Simulation summary

## α-quartz SiO2 in P3221, (0001) surface, 5.5 Å film
PBE+D3(BJ) results
electron affinity: 4.82 eV
observed: SiO2 (phase not stated): electron affinity 0.9 eV

## tetradymite-type Bi2SeTe2 in R-3m, sheet, 3 layers
RPBE+D3(BJ) results
electron affinity: 4.55 eV